Relaxed structures from a DFT study of interstitial Pd in ScAl7N8 (Cm)

They can include metastable forms and reference structures, such as a clean host or a free molecule. Learned potentials proposed many of the starting structures, and made any amorphous part.

A periodic cell (Al28N32PdSc4, charge -3, atomic moments summing to 0.5 μB), relaxed in r2SCAN with forces of up to 0.38 eV/Å left:
65
Lattice="-5.0116 6.3218 5.4805 5.0116 6.3218 -5.4805 -5.0257 6.3218 -5.484" pbc="T T T"
N -1.161 13.957 -9.602
Al 0.073 11.049 -8.346
N -0.46 9.441 -7.67
Al -2.325 9.463 -7.51
Al -2.39 12.62 -7.333
N -0.482 12.556 -7.298
Al -2.521 15.769 -7.262
Pd -4.255 9.336 -5.964
N -2.13 9.472 -5.623
Sc -0.102 9.455 -5.584
Sc -4.977 6.644 -5.476
N 2.133 9.434 -5.467
Sc -4.946 12.254 -5.492
N -2.82 12.595 -5.494
Al -4.95 15.766 -5.477
N -3.003 15.774 -5.428
Al -2.484 7.931 -4.612
Al -2.368 11.013 -4.605
N -5.505 14.174 -4.647
Al -2.43 14.161 -4.56
N -5.509 17.342 -4.639
N -0.295 7.748 -4.443
Al 2.051 7.704 -4.412
N -0.358 11.155 -4.429
N -6.06 11.121 -4.194
N 2.041 4.773 -2.851
Al -4.938 14.159 -2.871
N -3.068 4.724 -2.768
Al 0.095 4.735 -2.799
N -3.053 11.013 -2.777
N -3.065 14.167 -2.773
Al -4.988 7.858 -2.725
N -3.035 7.867 -2.742
Al -4.99 11.016 -2.716
Al -0.038 7.838 -2.609
Al -0.013 11.063 -2.616
N 1.802 7.868 -2.513
N -0.624 3.147 -2.289
Al -2.431 3.125 -1.926
N -0.638 6.229 -1.915
Al -2.497 6.262 -1.856
N -5.617 9.437 -1.898
Al -2.506 12.618 -1.869
N -0.645 12.654 -1.916
Al -2.457 9.449 -1.846
N -0.582 9.456 -1.807
Al -7.423 12.619 -1.838
N -5.519 12.647 -1.849
N -3.099 6.339 -0.06
N -3.131 12.527 -0.092
Al -4.998 6.305 -0.01
N -2.897 9.446 -0.017
N -7.835 12.626 -0.005
Al -5.027 12.588 -0.038
Sc -4.974 9.446 0.061
Al -1.039 3.039 0.688
Al -2.36 7.837 0.838
Al -2.361 11.066 0.834
N -5.574 7.746 0.946
Al -7.449 11.062 0.925
N -5.585 11.151 0.928
Al -2.844 4.831 1.047
N -2.967 7.819 2.631
Al -4.919 7.854 2.717
N -3.173 4.717 2.924

A periodic cell (Al28N32PdSc4, charge +1, atomic moments summing to 0.8 μB), relaxed in r2SCAN with forces of up to 0.14 eV/Å left:
65
Lattice="-5.0116 6.3218 5.4805 5.0116 6.3218 -5.4805 -5.0257 6.3218 -5.484" pbc="T T T"
Al 0.033 10.997 -8.175
N -0.604 9.451 -7.337
Al -2.402 12.63 -7.26
N -0.496 12.604 -7.282
Al -2.484 9.45 -7.24
Al 0.074 6.34 -5.415
N 1.988 6.341 -5.448
N -3.021 9.444 -5.405
Al -4.968 9.451 -5.414
Sc 0.042 9.45 -5.413
N 2.11 9.45 -5.448
N -2.86 12.623 -5.442
Sc -4.968 12.711 -5.403
Sc -4.979 18.855 -5.425
Pd -4.083 15.476 -4.599
Al -2.439 7.843 -4.522
N -5.572 7.926 -4.503
Al 2.591 7.895 -4.51
N -5.568 10.981 -4.504
Al -2.435 11.039 -4.529
N -0.563 11.118 -4.455
Al -2.157 14.056 -4.489
N -0.567 7.786 -4.447
N -5.841 14.274 -4.365
N -5.756 17.256 -4.425
Al -4.954 7.836 -2.752
Al -4.961 11.049 -2.751
N -3.029 4.703 -2.699
N -3.076 7.82 -2.738
Al 0.041 7.869 -2.686
N 1.972 7.88 -2.679
Al 0.035 11.034 -2.695
N -3.083 11.076 -2.746
N -3.037 14.205 -2.725
Al 0.08 4.747 -2.601
N 1.961 4.731 -2.601
Al -5.04 14.188 -2.633
N -5.484 9.443 -2.012
Al -2.628 9.449 -1.979
Al -7.377 9.453 -1.854
N -0.686 9.454 -1.884
N -0.611 12.588 -1.868
Al -2.401 3.139 -1.784
N -0.5 3.129 -1.777
Al -2.47 6.288 -1.793
N -0.588 6.321 -1.841
Al -7.432 12.574 -1.758
N -5.522 12.588 -1.769
Al -2.485 12.602 -1.801
Al -1.041 9.461 -0.068
Al -4.917 6.222 0.029
N -3.015 6.239 0.035
N -7.291 9.48 0.035
Sc -5.109 9.475 0.012
N -2.917 9.463 -0.01
N -7.902 12.573 0.056
Al -2.419 4.688 0.969
Al -7.257 11.112 1.022
N -5.316 7.712 1.067
Al -2.708 7.794 1.062
Al -2.654 11.116 1.053
N -5.373 11.196 1.096
N -3.046 4.697 2.799
Al -4.931 7.839 2.88
N -3.061 7.839 2.906

A periodic cell (Al28N32PdSc4, charge +2, atomic moments summing to 1.7 μB), relaxed in r2SCAN with forces of up to 0.11 eV/Å left:
65
Lattice="-5.0116 6.3218 5.4805 5.0116 6.3218 -5.4805 -5.0257 6.3218 -5.484" pbc="T T T"
Al -0.002 11.036 -8.247
N -0.644 9.476 -7.465
Al -2.522 9.484 -7.332
Al -2.425 12.636 -7.313
N -0.525 12.637 -7.311
Pd -4.139 14.695 -6.15
N 1.913 6.377 -5.502
Al -5.01 9.442 -5.478
N -3.062 9.495 -5.486
Sc -0.034 9.489 -5.53
N 2.031 9.477 -5.518
N -2.982 12.71 -5.485
N -0.634 7.817 -4.575
Al -2.5 7.883 -4.6
Al 2.537 7.932 -4.598
Al -2.483 11.083 -4.565
N -5.627 7.953 -4.534
N -5.66 10.886 -4.492
N -0.611 11.151 -4.517
Al -2.269 14.17 -4.457
N -5.71 14.295 -4.518
N -5.8 17.381 -4.446
Al -0.063 7.84 -2.859
N -3.101 4.718 -2.779
Al -4.98 7.87 -2.795
N -3.092 7.87 -2.789
Al -4.962 11.069 -2.782
N -3.083 11.087 -2.774
Al 0.011 11.089 -2.755
Al -4.985 14.249 -2.772
N -3.071 14.24 -2.759
Al 0.011 4.744 -2.712
N 1.891 4.774 -2.665
N 1.935 7.92 -2.728
N -0.66 6.319 -1.96
N -5.479 9.473 -2.02
Al -2.615 9.471 -1.959
Al -2.461 3.162 -1.853
Al -2.54 6.297 -1.887
N -0.65 9.49 -1.88
Al -7.323 9.557 -1.942
N -5.545 12.638 -1.886
N -0.641 12.629 -1.928
Al -2.519 12.655 -1.852
N -0.546 3.152 -1.836
Al -7.452 12.632 -1.843
Sc -0.137 6.197 0.015
Al -4.954 6.272 -0.005
N -3.019 6.269 -0.026
N -7.469 9.484 -0.001
Sc -5.097 9.475 -0.018
N -2.897 9.498 -0.017
N -7.952 12.613 -0.027
Sc 0.008 12.595 -0.009
Al -5.014 12.672 -0.045
Al -0.978 9.583 0.056
Al -2.505 4.682 0.924
Al -7.395 11.109 0.945
N -5.421 7.748 1.012
Al -2.636 7.821 0.971
N -5.498 11.194 0.987
Al -2.665 11.198 1.009
N -3.081 4.745 2.74
Al -4.962 7.869 2.798
N -3.074 7.879 2.788

A periodic cell (Al28N32PdSc4, charge +1, atomic moments summing to 0.8 μB), relaxed in r2SCAN with forces of up to 0.13 eV/Å left:
65
Lattice="-5.0116 6.3218 5.4805 5.0116 6.3218 -5.4805 -5.0257 6.3218 -5.484" pbc="T T T"
Al -0.026 11.027 -8.229
Al -2.683 12.612 -7.511
N -0.674 9.47 -7.407
N -0.741 12.609 -7.413
Al -2.548 9.458 -7.339
Al -2.531 15.775 -7.332
Al -1.099 12.596 -5.593
N 1.943 6.296 -5.458
Al -4.997 9.399 -5.47
N -3.084 9.394 -5.505
Sc -0.017 9.522 -5.481
N 2.071 9.487 -5.476
N -2.977 12.596 -5.546
Al -4.973 15.844 -5.509
N -3.074 15.823 -5.504
Sc -5.029 18.933 -5.472
Al -2.481 7.84 -4.564
N -0.607 7.811 -4.553
Al 2.524 7.896 -4.573
N -5.64 7.952 -4.502
Al -2.714 10.942 -4.484
N -0.794 11.119 -4.479
N -5.362 14.349 -4.47
Al -2.777 14.266 -4.475
N -5.634 17.268 -4.51
N -5.434 10.863 -4.44
Al 0.003 4.691 -2.802
N 1.881 4.665 -2.797
Al 0.01 7.901 -2.801
N 1.888 7.918 -2.788
Al -0.012 11.063 -2.755
N -3.109 4.719 -2.738
Al -5.031 7.871 -2.741
N -3.101 7.861 -2.734
Al -4.992 10.987 -2.656
N -3.111 11.007 -2.656
Al -4.989 14.22 -2.654
N -3.119 14.222 -2.627
N -0.522 6.295 -2.059
Al -2.414 6.286 -1.908
N -5.663 9.418 -1.894
N -0.541 9.458 -1.853
N -0.65 12.607 -1.911
Al -2.469 3.167 -1.81
N -0.557 3.151 -1.82
Al -2.447 9.432 -1.83
Al -7.472 12.596 -1.844
N -5.571 12.608 -1.834
Al -2.53 12.609 -1.811
N -2.323 6.26 -0.019
Sc -0.142 6.261 -0.038
Sc -5.012 9.348 0.024
N -2.9 9.442 -0.013
N -7.972 12.609 -0.026
Al -5.015 12.609 0.014
Pd -4.115 6.623 0.826
Al -2.189 8.01 0.934
Al -2.48 11.026 0.901
Al -7.489 11.05 0.912
N -5.612 11.077 0.925
Al -2.291 4.63 0.964
N -5.893 7.79 1.064
N -3.076 4.715 2.72
N -3.081 7.853 2.698
Al -5.096 7.873 2.796

A periodic cell (Al28N32PdSc4, charge +1, atomic moments summing to 0.8 μB), relaxed in r2SCAN with forces of up to 0.11 eV/Å left:
65
Lattice="-5.0116 6.3218 5.4805 5.0116 6.3218 -5.4805 -5.0257 6.3218 -5.484" pbc="T T T"
Al -0.002 11.008 -8.259
N -0.62 9.471 -7.408
Al -2.63 12.622 -7.435
N -0.712 12.624 -7.381
Al -2.492 9.451 -7.345
Al 0.066 6.315 -5.472
N 2.014 6.306 -5.463
Al -4.932 9.415 -5.474
N -3.017 9.426 -5.508
Sc 0.045 9.536 -5.488
N 2.156 9.491 -5.462
N -2.913 12.653 -5.478
Al -4.963 15.847 -5.505
N -3.057 15.877 -5.505
Al -1.048 12.739 -5.36
Al -2.414 7.878 -4.587
Al 2.603 7.898 -4.56
N -0.537 7.831 -4.544
N -5.56 7.954 -4.502
Al -2.645 10.956 -4.482
N -0.718 11.151 -4.459
N -5.383 14.37 -4.462
N -5.587 17.296 -4.525
N -5.369 10.874 -4.438
Al -2.713 14.369 -4.448
Al 0.094 4.694 -2.797
N 1.964 4.681 -2.782
N -3.012 7.898 -2.754
Al 0.117 7.941 -2.807
N 1.986 7.932 -2.77
Al 0.066 11.096 -2.759
N -3.016 4.753 -2.733
Al -4.965 7.897 -2.742
Al -4.925 11.012 -2.658
N -3.043 11.029 -2.651
Al -4.954 14.232 -2.665
N -3.081 14.256 -2.623
N -0.358 6.324 -2.051
Al -2.193 6.371 -1.986
N -5.603 9.443 -1.901
N -0.476 9.484 -1.859
Al -7.426 12.631 -1.861
N -0.581 12.644 -1.948
Al -2.374 3.169 -1.797
N -0.472 3.156 -1.822
Al -7.484 9.485 -1.847
Al -2.379 9.456 -1.825
N -5.518 12.622 -1.835
Al -2.462 12.641 -1.823
Pd -4.074 5.809 -0.66
N -2.256 6.3 0.04
Sc -0.078 6.294 0.002
Sc -4.954 9.41 0.019
N -2.861 9.424 -0.004
Sc -9.981 12.63 -0.021
N -7.914 12.647 -0.035
Al -2.429 11.027 0.906
Al -7.43 11.094 0.89
N -5.557 11.126 0.939
Al -2.229 4.657 0.995
Al -2.263 7.934 0.968
N -5.821 7.92 1.076
N -3.021 4.743 2.717
Al -4.969 7.879 2.729
N -3.041 7.869 2.701

A periodic cell (Al28N32PdSc4, charge -3, atomic moments summing to 0.6 μB), relaxed in r2SCAN with forces of up to 0.21 eV/Å left:
65
Lattice="-5.0116 6.3218 5.4805 5.0116 6.3218 -5.4805 -5.0257 6.3218 -5.484" pbc="T T T"
Al 0.009 11.02 -8.087
N -0.66 9.434 -7.415
Al -2.512 9.456 -7.357
Al -2.5 15.771 -7.378
Al -2.477 12.612 -7.325
N -0.592 12.622 -7.287
N -3.048 15.668 -5.595
Sc 0.052 9.111 -5.5
Al -4.975 9.443 -5.492
N 2.168 9.403 -5.46
N -3.079 9.505 -5.537
N -2.918 12.601 -5.495
Al -4.949 15.78 -5.52
Sc -5 12.63 -5.356
Al -1.05 6.212 -4.79
Al 2.685 7.837 -4.592
N -5.586 10.874 -4.569
Al -2.364 11.011 -4.633
N -0.489 11.027 -4.632
Al -2.363 14.204 -4.641
N -5.597 14.386 -4.567
N -5.367 7.977 -4.436
Al -2.802 8.004 -4.432
N -4.971 17.25 -4.439
N -0.992 7.954 -4.161
Al 0.087 11.008 -2.86
N 1.953 7.845 -2.789
Al -4.928 10.998 -2.808
N -2.976 10.99 -2.839
Al -4.928 14.256 -2.804
N -2.972 14.256 -2.847
Al -0.032 4.695 -2.653
N 1.917 4.732 -2.746
Al 0.023 7.878 -2.659
Al -5.012 7.894 -2.628
N -3.161 7.888 -2.554
N -3.166 4.712 -2.43
N -5.646 12.628 -2.435
N -0.44 12.607 -2.168
N -5.655 9.489 -1.958
Al -2.295 12.621 -2.015
Al -7.426 12.626 -1.944
Al -2.39 3.122 -1.811
N -0.486 3.055 -1.796
N -0.588 6.299 -1.841
Al -2.415 9.479 -1.801
N -0.503 9.511 -1.817
Al -2.497 6.302 -1.743
Pd -4.321 12.579 -0.599
N -2.118 12.601 -0.116
Sc -0.059 12.595 -0.087
Al -4.934 6.285 0.012
N -2.903 9.503 0.012
Sc -5.089 9.768 -0.004
N -7.855 12.649 -0.017
N -2.986 6.313 0.085
Al -2.874 11.193 0.823
Al -2.427 4.669 0.924
N -5.503 7.847 0.86
Al -2.435 7.954 0.932
Al -8.002 10.878 1.09
N -6.17 10.843 1.385
Al -4.924 7.889 2.627
N -3.055 4.689 2.712
N -3.058 7.906 2.717

A periodic cell (Al28N32PdSc4), relaxed in r2SCAN with forces of up to 0.18 eV/Å left:
65
Lattice="-5.0116 6.3218 5.4805 5.0116 6.3218 -5.4805 -5.0257 6.3218 -5.484" pbc="T T T"
Al 0.062 11.067 -8.304
N -0.437 9.451 -7.567
Al -2.28 9.467 -7.509
Al 2.393 9.44 -7.424
Al -2.42 12.585 -7.307
N -0.519 12.599 -7.32
Al -2.504 15.768 -7.295
Pd -4.113 9.22 -6.127
N -2.878 6.316 -5.476
Sc -4.983 6.448 -5.48
Sc -0.129 9.438 -5.505
N 2.071 9.452 -5.474
Sc -4.985 12.464 -5.469
N -2.886 12.556 -5.479
Al -4.975 15.772 -5.482
N -3.032 15.763 -5.46
N -2.259 9.443 -5.43
N -5.56 14.23 -4.585
Al -2.463 14.162 -4.57
N -5.56 17.317 -4.586
Al -2.281 7.811 -4.509
Al -2.283 11.066 -4.514
N -0.372 7.693 -4.437
Al 2.265 7.74 -4.449
N -5.898 7.889 -4.362
N -5.912 11.047 -4.355
N -0.369 11.187 -4.445
N -3.08 4.736 -2.78
N 1.997 4.731 -2.804
N -3.074 7.873 -2.774
N -3.08 11.012 -2.781
N -3.089 14.149 -2.782
Al -4.959 14.151 -2.819
Al 0.032 4.702 -2.74
Al -5.011 7.887 -2.74
Al -5.014 11.011 -2.737
Al 0.034 7.825 -2.641
N 1.9 7.838 -2.607
Al 0.029 11.054 -2.643
N -0.729 3.118 -1.925
N -0.629 6.246 -1.902
Al -2.509 6.283 -1.859
N -5.626 9.449 -1.923
Al -2.45 9.444 -1.866
Al -2.515 12.603 -1.862
N -0.639 12.626 -1.912
N -0.55 9.441 -1.833
Al -7.428 12.629 -1.824
N -5.526 12.617 -1.83
Al -4.984 6.34 -0.011
N -3.083 6.35 -0.048
Sc -4.983 9.442 0.004
N -2.912 9.45 -0.038
Al -4.978 12.546 -0.001
N -3.075 12.551 -0.044
Al -1.069 3.159 0.231
Al -2.415 7.872 0.861
Al -7.469 11.04 0.913
Al -2.416 11.026 0.865
Al -2.769 4.846 1.037
N -5.604 7.786 0.974
N -5.596 11.093 0.981
Al -4.987 7.844 2.73
N -3.003 7.843 2.67
N -3.119 4.733 2.879

A periodic cell (Al28N32PdSc4), relaxed in r2SCAN with forces of up to 0.16 eV/Å left:
65
Lattice="-5.0116 6.3218 5.4805 5.0116 6.3218 -5.4805 -5.0257 6.3218 -5.484" pbc="T T T"
Al 0.005 11.035 -8.177
Al -2.509 9.482 -7.251
N -0.629 9.483 -7.347
N -0.524 12.645 -7.283
Al -2.43 12.665 -7.263
N 1.949 6.366 -5.452
N -2.877 6.305 -5.445
Al 0.044 6.37 -5.441
Al -4.989 9.483 -5.424
N -3.04 9.482 -5.409
Sc 0.028 9.482 -5.431
N 2.094 9.483 -5.447
N -2.876 12.659 -5.446
Sc -4.972 12.77 -5.416
Sc -4.972 18.84 -5.416
Pd -4.078 15.798 -4.641
N -0.58 7.822 -4.462
N -5.586 7.941 -4.528
Al -2.451 7.883 -4.531
Al 2.573 7.913 -4.528
N -5.586 11.025 -4.528
Al -2.451 11.082 -4.531
N -0.58 11.143 -4.463
Al -2.272 14.151 -4.492
N -5.848 14.296 -4.396
N -5.848 17.314 -4.397
N -3.099 7.849 -2.752
Al -4.973 7.866 -2.774
Al -4.973 11.099 -2.774
N -3.099 11.116 -2.752
N -3.037 4.745 -2.683
Al 0.017 7.909 -2.7
N 1.953 7.91 -2.699
Al 0.017 11.056 -2.701
N -3.037 14.219 -2.681
Al -5.007 14.252 -2.695
Al 0.042 4.78 -2.611
N 1.918 4.765 -2.594
N -5.477 9.482 -2.054
Al -2.656 9.482 -1.983
N -0.614 6.362 -1.854
Al -7.376 9.483 -1.884
N -0.731 9.483 -1.918
N -0.614 12.602 -1.854
Al -2.423 3.16 -1.787
N -0.522 3.16 -1.781
Al -2.495 6.326 -1.793
Al -7.441 12.621 -1.782
N -5.536 12.641 -1.802
Al -2.494 12.638 -1.793
Al -1.031 9.484 -0.078
Al -4.968 6.273 0.039
N -3.062 6.278 0.029
N -7.259 9.483 -0.034
Sc -5.141 9.483 -0.005
N -2.93 9.483 -0.021
Al -2.438 4.73 0.952
Al -7.284 11.134 0.989
N -5.396 7.744 1.078
Al -2.698 7.822 1.05
Al -2.698 11.143 1.05
N -5.397 11.221 1.078
N -3.059 4.734 2.781
Al -4.97 7.862 2.869
N -3.094 7.878 2.886

A periodic cell (Al56N64PdSc8), relaxed in r2SCAN:
129
Lattice="-10.0372 -6.3218 -0.0035 10.0372 -6.3218 0.0035 0.0141 -6.3218 10.9645" pbc="T T T"
Al 0.009 -9.486 0.02
N 1.973 -9.484 0.012
Al -5.003 -6.323 0.023
N -3.062 -6.319 0.018
Al 5.037 -6.324 0.034
N 6.977 -6.34 0.032
N -2.986 -3.166 0.005
Al 0.003 -3.163 0.034
N 1.959 -3.159 0.026
Sc 4.994 -3.154 0.017
Al -2.502 -11.056 0.933
Al 2.535 -11.095 0.916
Al -7.489 -7.888 0.942
Al -2.502 -7.919 0.931
Al 2.532 -7.871 0.913
Al 2.548 -4.752 0.94
Al -2.492 -4.729 0.946
N -0.624 -10.973 0.964
N -0.626 -8 0.961
Al 7.548 -7.926 0.953
N -5.61 -7.799 1
N 4.409 -7.805 0.976
N -5.623 -4.841 0.978
N 4.429 -4.838 0.993
N -0.609 -4.66 0.973
N -0.607 -1.667 0.976
Al -0.039 -11.075 2.717
N 1.858 -11.098 2.7
Al 5.021 -11.063 2.746
Al -9.975 -7.911 2.715
N -8.079 -7.895 2.744
N -3.093 -7.884 2.75
Al -0.037 -7.897 2.712
N 1.856 -7.868 2.695
Al 5.016 -7.894 2.736
Al 0.063 -4.731 2.713
N 1.959 -4.737 2.741
N -3.096 -11.092 2.754
Al -5.007 -7.869 2.767
N 6.927 -7.919 2.765
Al 5.028 -4.763 2.761
N -3.102 -4.734 2.764
Al 2.383 -9.482 3.443
N -0.517 -3.162 3.447
N -0.638 -9.484 3.52
N 4.271 -9.473 3.51
N -0.551 -12.659 3.648
Al 2.507 -12.637 3.642
Al -2.539 -9.488 3.629
Al 7.642 -9.484 3.603
N -5.644 -6.293 3.583
Al -2.447 -6.315 3.646
N -0.538 -6.311 3.637
Al 2.496 -6.32 3.627
N 4.381 -6.339 3.562
Al -2.463 -12.67 3.657
Al -7.483 -9.478 3.658
N -5.553 -9.478 3.656
Sc -0.011 -9.49 5.448
N 2.109 -9.469 5.421
N 7.742 -9.454 5.447
Al 4.018 -9.439 5.353
N -2.93 -12.652 5.488
Al 0.027 -12.633 5.488
N 1.944 -12.646 5.472
Sc 5.071 -12.527 5.515
N -7.994 -9.47 5.471
Al -5.009 -9.467 5.502
N -3.031 -9.498 5.49
Sc 9.92 -9.477 5.476
N -2.874 -6.372 5.474
Sc 5.02 -6.369 5.499
Al 0.033 -6.341 5.477
N 1.948 -6.298 5.463
Pd 5.946 -9.74 6.303
Al -2.317 -14.164 6.438
Al 2.538 -14.236 6.408
Al 7.761 -11.191 6.439
Al -2.474 -11.08 6.422
Al -7.513 -11.027 6.405
N -5.608 -10.982 6.444
N -5.591 -7.939 6.436
Al -2.457 -7.924 6.424
N -0.458 -14.058 6.522
N -0.572 -11.135 6.466
Al 2.38 -11.139 6.495
N 4.229 -7.941 6.508
N -0.553 -7.842 6.466
Al 2.385 -7.796 6.493
N -0.436 -4.909 6.515
N 4.206 -10.984 6.557
N -3.076 -14.238 8.232
N -8.061 -11.085 8.249
Al -4.999 -11.053 8.209
N -3.085 -11.056 8.232
Al -4.993 -7.916 8.207
N -3.078 -7.928 8.233
Al 5.027 -7.943 8.22
Al 0.076 -14.196 8.259
N 1.976 -14.204 8.251
Al -9.958 -11.099 8.259
Al -0.032 -11.084 8.258
N 1.861 -11.083 8.289
Al 5.026 -11.05 8.281
N 6.988 -11.089 8.28
Al -0.019 -7.894 8.257
N 1.874 -7.886 8.285
N -0.653 -12.653 9.043
N -5.634 -9.483 9.01
N -0.637 -6.328 9.044
Al -2.428 -15.816 9.139
N -0.506 -15.808 9.139
Al 2.524 -15.805 9.12
N -5.537 -12.656 9.136
Al -7.448 -12.647 9.146
Al -2.531 -12.65 9.13
Al -2.469 -9.492 9.148
Al 2.475 -9.485 9.141
N 4.356 -9.482 9.059
Al 7.524 -12.669 9.152
Al 2.581 -12.644 9.15
N 4.494 -12.649 9.156
N -0.559 -9.487 9.159
N -2.966 -15.808 10.956
Sc 4.999 -15.806 10.957
N -7.966 -12.655 10.952
Sc -0.011 -12.644 10.959
N 2.063 -12.631 10.956
Sc 10.035 -12.649 10.966

A periodic cell (Al56N64PdSc8), relaxed in r2SCAN:
129
Lattice="-10.0372 -6.3218 -0.0035 10.0372 -6.3218 0.0035 0.0141 -6.3218 10.9645" pbc="T T T"
Al 0.032 -9.483 0.022
N 1.996 -9.482 0.019
N -7.96 -6.318 0.015
Al -4.972 -6.321 0.032
N 2.082 -6.326 0.016
Al 5.061 -6.327 0.041
N 7.001 -6.314 0.003
Al 0.046 -3.159 0.024
N 1.997 -3.16 0.036
Sc 5.014 -3.164 0.012
Al 2.563 -11.08 0.943
Al -2.474 -11.047 0.931
Al -7.455 -7.884 0.943
Al -2.472 -7.918 0.929
Al 2.568 -7.886 0.944
Al 7.589 -7.9 0.904
Al 2.58 -4.76 0.949
Al -2.438 -4.74 0.893
N -0.596 -10.965 0.976
N -0.593 -8 0.975
N -5.576 -7.806 0.994
N 4.449 -7.81 0.996
N -5.594 -4.84 0.979
N 4.459 -4.842 1.004
N -0.557 -4.66 0.956
N -0.565 -1.662 0.961
Al -0.001 -11.062 2.73
N 1.893 -11.077 2.736
Al -9.925 -7.894 2.7
N -8.04 -7.897 2.743
N -3.066 -7.89 2.749
Al 0.006 -7.907 2.728
N 1.902 -7.898 2.736
N 7.005 -7.879 2.705
Al -4.973 -4.776 2.728
N -3.012 -4.758 2.688
Al 0.108 -4.746 2.704
N 1.998 -4.75 2.749
Al -4.981 -11.09 2.767
N -3.068 -11.079 2.753
Al -4.98 -7.891 2.762
Al 5.071 -7.906 2.755
N -0.431 -3.157 3.444
N -0.609 -9.483 3.542
N 4.306 -9.491 3.542
Al 7.778 -9.447 3.486
Al -2.428 -12.654 3.644
N -0.518 -12.656 3.643
Al 2.531 -12.639 3.641
Al -2.506 -9.483 3.633
Al 2.457 -9.489 3.551
N -5.625 -6.325 3.557
Al -2.419 -6.312 3.636
N -0.51 -6.312 3.639
Al 2.532 -6.332 3.642
N 4.42 -6.348 3.574
Al -7.461 -9.483 3.665
N -5.531 -9.488 3.662
Pd 5.926 -9.864 4.805
N -2.91 -12.661 5.481
N 1.955 -12.665 5.472
Al 0.036 -12.647 5.485
Sc 5.055 -12.526 5.498
N -7.974 -9.474 5.477
Al -4.977 -9.47 5.503
N -3.004 -9.487 5.49
Sc 0.006 -9.484 5.468
N 2.132 -9.466 5.518
N 7.737 -9.479 5.53
Sc 9.94 -9.485 5.491
Sc 5.041 -6.39 5.514
N -2.884 -6.327 5.477
Al 0.032 -6.319 5.481
N 1.951 -6.28 5.469
Al 4.023 -9.427 5.75
Al -2.332 -14.189 6.444
Al 2.56 -14.248 6.414
Al -2.454 -11.082 6.412
Al -7.487 -11.02 6.413
N -5.582 -10.983 6.443
N -5.573 -7.948 6.437
Al -2.449 -7.895 6.414
N -0.465 -14.066 6.516
Al 2.371 -11.193 6.535
N -0.549 -11.14 6.464
Al 7.719 -11.11 6.455
N -0.54 -7.829 6.467
Al 2.351 -7.739 6.546
N -0.455 -4.904 6.521
N 4.203 -11.036 6.625
N 4.195 -7.861 6.63
N -3.088 -14.243 8.205
Al 0.09 -14.194 8.248
N -3.066 -11.055 8.22
Al -4.981 -11.045 8.214
N 6.954 -11.046 8.213
Al -4.978 -7.906 8.209
N -3.063 -7.91 8.221
Al -4.998 -14.23 8.266
N 1.992 -14.202 8.253
Al -9.946 -11.092 8.251
N -8.045 -11.078 8.253
Al -0.023 -11.084 8.263
N 1.865 -11.091 8.326
Al 5.042 -11.039 8.266
Al -0.025 -7.879 8.268
N 1.861 -7.865 8.335
N -0.644 -12.657 9.037
N -5.609 -9.474 9.015
N -0.646 -6.306 9.041
Al -2.423 -15.804 9.114
N -0.495 -15.803 9.136
Al 2.55 -15.799 9.127
Al -2.519 -12.657 9.111
Al 7.517 -12.631 9.119
Al -2.454 -9.482 9.13
N 4.38 -9.474 9.051
Al -7.431 -12.629 9.175
N -5.519 -12.63 9.167
Al 2.607 -12.649 9.173
N 4.519 -12.644 9.17
N -0.549 -9.482 9.154
Al 2.49 -9.479 9.151
N -2.94 -15.805 10.94
Sc 0.025 -12.656 10.95
N -2.934 -9.481 10.95
N -3.018 -12.652 10.96
Sc -10.016 -12.632 10.951
Sc -5.005 -9.483 10.959

A periodic cell (Al28N32PdSc4, charge -4), relaxed in r2SCAN with forces of up to 0.42 eV/Å left:
65
Lattice="-5.0116 6.3218 5.4805 5.0116 6.3218 -5.4805 -5.0257 6.3218 -5.484" pbc="T T T"
Al 0.026 11.039 -8.089
Al -2.521 9.475 -7.375
N -0.684 9.494 -7.423
Al -2.493 15.766 -7.389
Al -2.497 12.601 -7.32
N -0.604 12.621 -7.276
N -2.994 15.685 -5.589
Sc 0.037 9.077 -5.511
Al -4.976 9.401 -5.514
N -3.08 9.492 -5.549
N -2.939 12.595 -5.487
Al -4.91 15.8 -5.496
N 2.16 9.404 -5.448
Sc -5.031 12.634 -5.222
Al -1.012 6.285 -4.83
Al 2.622 7.795 -4.624
N -5.579 10.804 -4.593
Al -2.364 10.999 -4.643
N -0.497 11.037 -4.629
Al -2.359 14.191 -4.645
N -5.579 14.45 -4.528
N -5.387 7.946 -4.445
Al -2.81 7.998 -4.424
N -4.905 17.277 -4.434
N -1.012 7.991 -4.089
Al 0.087 11.005 -2.864
N -2.944 14.248 -2.861
N 1.879 4.745 -2.771
N 1.946 7.837 -2.78
Al -4.913 10.954 -2.832
N -2.967 10.96 -2.847
N -5.67 12.582 -2.653
Al -4.921 14.258 -2.713
Al -0.049 4.711 -2.618
Al -5.024 7.874 -2.638
Al 0.021 7.882 -2.609
N -3.175 7.867 -2.547
N -3.141 4.711 -2.412
N -0.443 12.607 -2.185
N -5.652 9.472 -1.969
Al -7.387 12.629 -1.963
Al -2.292 12.598 -2.026
N -0.495 3.045 -1.812
Al -2.402 3.101 -1.795
N -0.575 6.311 -1.768
Al -2.406 9.458 -1.795
N -0.488 9.527 -1.785
Al -2.477 6.302 -1.718
Pd -4.34 12.719 -0.653
N -2.115 12.544 -0.129
Sc -0.061 12.58 -0.103
Al -4.923 6.283 0.019
N -2.918 9.464 -0.003
Sc -5.126 9.772 -0.001
N -7.843 12.669 -0.035
N -2.973 6.308 0.108
Al -2.991 11.178 0.755
Al -2.409 4.655 0.938
N -5.498 7.843 0.857
Al -2.41 7.961 0.946
Al -7.968 10.917 1.1
N -6.141 10.934 1.389
Al -4.921 7.885 2.619
N -3.059 4.679 2.718
N -3.057 7.913 2.721
